Calculated properties

compound & case & functional & remark & result \\
\hline
clean (0001) face of Al$_{2}$O$_{3}$ in the alpha phase & - & r²SCAN ΔSCF on r²SCAN+rVV10 geometries & its calibration, in a metal, may not carry over & core-level Al 2p3/2 binding energy (interior line, about 3 Å deep, from the vacuum level, calibrated to one measured line) 78.69 eV \\
bare RuAl(110) surface & surface Al atom (bonded to 6 Ru and 2 Al, and to F of the adsorbate; 0.1 Å above the adsorbate-free surface's top heavy atom; one of 2 alike) beside intact adsorbed MoF6, coverage 1.00 × 10¹⁴ cm⁻² & RPBE ΔSCF on r²SCAN+rVV10 geometries & its lab check passed, but had no case like this; partly dissociated, with a bond stretched by over 18%; its calibration, in a metal, may not carry over; at best metastable, as a reacted form is lower & core-level Al 2p3/2 binding energy (from the Fermi level, calibrated to one measured line) 72.45 eV \\
bare NiAl(110) surface & surface Al atom (bonded to 6 Ni and 2 Al, and to C of the adsorbate; 0.2 Å above the adsorbate-free surface's top heavy atom) beside intact adsorbed CF3, coverage 1.08 × 10¹⁴ cm⁻² & RPBE ΔSCF on r²SCAN+rVV10 geometries & its lab check passed, but had no case like this; its calibration, in a metal, may not carry over; at best metastable, as a reacted form is lower & core-level Al 2p3/2 binding energy (from the Fermi level, calibrated to one measured line) 72.33 eV \\
α-cristobalite SiO2(101) with 4.9 single silanols per nm² & Al atom (in C2H7AlN; bonded to N and C, and to 2 O of the surface) of the adsorbed product of the step O-AlEt2* + NH3 → O-AlEt(NH2)* + C2H6 (earlier: AlEt3 monomer binds at O-H and loses Et as C2H6), coverage 0.61 per nm² & HSE06 ΔSCF on r²SCAN+rVV10 geometries & its lab check passed, but had no case like this; its calibration, in a metal, may not carry over; the product may have lower forms & core-level Al 2p3/2 binding energy (from the vacuum level of the adsorbate-free surface, calibrated to one measured line) 79.31 eV \\
bare Al(111) & Al atom (bonded to 2 C and Cl) of intact adsorbed AlMe2Cl, coverage 0.91 per nm² & r²SCAN ΔSCF on r²SCAN+rVV10 geometries & its lab check passed, but had no case like this & core-level Al 2p3/2 binding energy (from the Fermi level, calibrated to one measured line) 72.94 eV; core-level Al 2p3/2 binding-energy shift (relative to the substrate's own line) 0.29 eV; initial-state part of the Al 2p3/2 shift (relative to the substrate's own line) -0.48 eV; final-state (screening) part of the Al 2p3/2 shift (relative to the substrate's own line) 0.77 eV \\
bare AlN(10-10) surface & surface Al atom (bonded to 3 N, and to Cl of the adsorbate; level with the adsorbate-free surface's top heavy atom; Al-N 1.79 to 1.92 Å, Al-adsorbate Cl 2.51 Å) beside reacted AlCl3 (split into AlCl2 (on Al and N) and Cl (on Al)), coverage 1.08 × 10¹⁴ cm⁻² & HSE06 ΔSCF on r²SCAN+rVV10 geometries & its lab check passed, but had no case like this; its calibration, in a metal, may not carry over; other products may be lower & core-level Al 2p3/2 binding energy (from the vacuum level of the adsorbate-free surface, calibrated to one measured line) 78.19 eV \\
pristine am-InGaZnO$_{4}$ surface & Al atom (bonded to 3 C, and to O of the surface) of intact adsorbed AlMe3, coverage 0.86 × 10¹⁴ cm⁻² & HSE06 ΔSCF on r²SCAN+rVV10 geometries & its lab check passed, but had no case like this; one small patch, and a learned potential made the glass; its calibration, in a metal, may not carry over; at best metastable, as a reacted form is lower & core-level Al 2p3/2 binding energy (from the vacuum level of the adsorbate-free surface, calibrated to one measured line) 78.75 eV \\
(0001)-oriented β-Si$_{3}$N$_{4}$ with surface concentrations of 6.0 × 10¹⁴ NH$_{2}$/cm² and 6.0 × 10¹⁴ NH/cm² & Al atom (bonded to 3 C, and to N of the surface) of intact adsorbed AlEt3, coverage 0.67 × 10¹⁴ cm⁻² & PBEsol ΔSCF on r²SCAN+rVV10 geometries & its lab check passed, but had no case like this; its calibration, in a metal, may not carry over & core-level Al 2p3/2 binding energy (from the vacuum level of the adsorbate-free surface, calibrated to one measured line) 75.70 eV \\